Simulation summary

Formula; Symmetry; Method; B0 [GPa]
Ba2IrNiO6; Fm-3m; GGA-PBEsol; 150
PbSc2SnO6; #146; r²SCAN; 151